{"compound": "GdCu8Mg3AlSi3Te4Se12", "space_group": "Pm", "method": "DFT (r2SCAN)", "formation energy from the elements [eV per atom]": -0.64}
{"compound": "MgVO₂", "space_group": "R3̄m", "method": "HSEsol", "maximum local moment m_max [μ_B]": 2.12, "saturation magnetization [T]": 0.00, "energetic preference for ferromagnetism over the lowest-lying alternative ordering [meV per magnetic atom]": -307}
{"compound": "KVO₂(OH)₂", "space_group": "P2₁", "method": "DFT (r2SCAN)", "bulk modulus K [GPa]": 19}
{"compound": "Li₁₄MnN₅", "space_group": "Cmmm", "method": "PBE0", "theoretical band gap Eg [eV]": 1.59}
{"compound": "ordered CsBa₀.₅Sr₀.₅SiTe₃", "space_group": "C2", "method": "the study of doping limits (r2SCAN, against HSE06's band edges)", "Fermi-level limit for hole doping, measured upward from the top of the valence band [eV]": 1.05, "upper limit of the Fermi level under n-type doping, measured down from the CBM [eV]": 1.00, "lower of the n-type and p-type doping limits [eV]": 1.00}
{"compound": "LiTiZn2", "space_group": "Fm-3m", "method": "DFT (r2SCAN)", "shear modulus G [GPa]": 43, "Young modulus [GPa]": 109}
{"compound": "Ga2(SeO4)3", "space_group": "R-3", "method": "r2SCAN+rVV10", "magnetic moment per atom [Bohr magnetons per atom]": 0.00}
{"compound": "NaBa2Y2Os6Si6", "space_group": "I4/mmm", "method": "DFT (r2SCAN)", "cell volume per atom [A^3/atom]": 21.8}
{"compound": "Bi₅Ti₂Ta₁₅Nb₂O₅₄", "space_group": "P1", "method": "r2SCANh", "theoretical band gap Eg [eV]": 3.84}
{"compound": "LuGe2", "space_group": "Cmcm", "method": "DFT (r2SCAN)", "cell volume per atom [A^3/atom]": 20.0}
{"compound": "ScHf2NbC3N", "space_group": "R3m", "method": "DFT (r2SCAN)", "formation energy from the elements [eV per atom]": -1.25}
{"compound": "Hf3GeO8", "space_group": "I-42m", "method": "hybrid DFT (HSE06)", "theoretical band gap Eg [eV]": 6.37}
{"compound": "Rb₃TlCu₂Nb₂O₂Te₆", "space_group": "P2₁", "system": "Sb_{Te}", "method": "the study of a defect (r2SCAN, against HSE06's band edges, with one trapped carrier's self-interaction removed)", "mid-gap defect formation energy in the most favourable chemical-potential limit [eV]": 1.34}
{"compound": "NaCdAlAs2", "space_group": "Cmc21", "method": "hybrid DFT (HSE06)", "theoretical lowest direct bandgap [eV]": 1.17}
{"compound": "ScMg₅", "space_group": "P3m1", "method": "DFT (r2SCAN)", "cell volume per atom [A^3/atom]": 23.0}
{"compound": "Al2O3", "space_group": "C2/c", "system": "(001) surface", "method": "DFT (r2SCAN)", "remark": "may be polar", "surface energy per unit area [J m⁻²]": 1.62, "lab value": "Al2O3 (phase not stated): mean surface energy 0.905 J/m² (polycrystal)"}